| Crystal | Space group | Case | Method | Remark | Result |
|---|---|---|---|---|---|
| monoclinic LaY₅Nb₂O₁₄ | C2/m, no. 12 | - | GGA-PBE | - | harmonic average of the effective mass of holes over crystal directions 1.986 mₑ |
| YScAlN3 | C2/c | - | r²SCAN | - | harmonic average of the effective mass of holes over crystal directions 0.436 mₑ; shear modulus (VRH average) 106.8 GPa; Young's modulus (Voigt–Reuss–Hill average) 270.8 GPa; highest phonon frequency at q = 0 for the cell used in the calculation 682.4 cm-1 |
| Li4Zn4As3P | P-43m | - | GGA-PBE | - | harmonic average of the effective mass of holes over crystal directions 0.136 mₑ; shear modulus (VRH average) 42.73 GPa; Young's modulus (Voigt–Reuss–Hill average) 102.4 GPa; highest phonon frequency at q = 0 for the cell used in the calculation 367.4 cm-1; excess enthalpy over a mechanical mixture of F4̄3m LiZnP and F4̄3m LiZnAs 3.849 meV per atom; ν_VRH 0.198 |
| Ca2MgP2O8 | R-3m | - | revTPSS | doubtful | harmonic average of the effective mass of holes over crystal directions 3.377 mₑ |
| monoclinic HfZrS₂Se₂ | P2/m, no. 10 | atomically thin sheet, 1L | PBE+D3(BJ) | - | harmonic average of the effective mass of holes over crystal directions 0.185 mₑ |
| rhombohedral CdHfCl₆ | R3, no. 146 | - | LDA | doubtful | harmonic average of the effective mass of holes over crystal directions 1.955 mₑ |
| tetragonal Al₈SbAs₅Bi₂ | I4̄2m, no. 121 | - | mBJ | doubtful | harmonic average of the effective mass of holes over crystal directions 0.234 mₑ |
| cubic Ni₄SiGeO₈ | F4̄3m, no. 216 | - | GGA-PBEsol | doubtful | harmonic average of the effective mass of holes over crystal directions 9.288 mₑ; maximum spin magnetic moment on a single atom 1.548 μB; excess enthalpy over a mechanical mixture of Fd3̄m Ni₂GeO₄ and Fd3̄m Ni₂SiO₄ -76.88 meV per atom |